DFT results

With LDA, we obtain for Pd2Pb (P63/mmc) (remark: doubtful: it includes the strain energy of another functional's geometry) a formation energy of -0.18 eV per atom.
Calculations on PtIr3Al4 (Im-3m) with MACE-MPA-0 (machine-learned potential) yield a formation energy of -0.92 eV per atom.
With evGW0@r2SCAN, we obtain for CaAg2SnS4 (I-42m) a calculated band gap of 2.26 eV.
Calculations on Cr₂BaO₅ (Pmmn, #59) (+4.5% [001] uniaxial strain, lateral dimensions fixed) with HISS (remark: doubtful: the result may have an error that comes from the set-up or the analysis) yield a largest spin moment on one atom of 1.667 μB.